DFT results

We ran DD-PBE0 on HSE06 geometries on an Al interstitial defect (Al_i) in Si (charge +2, spin 1/2, about Td symmetry, nucleus: Si with 4 Si at 2.35 to 2.36 Å, 9.73 Å from the atom with the most spin, mean of 12 alike) (remark: the isotropic part lacks core polarization) and found that its isotropic ²⁹Si hyperfine coupling a is -2.47 MHz and its axial ²⁹Si hyperfine coupling b (A∥ = a + 2b) is -0.29 MHz.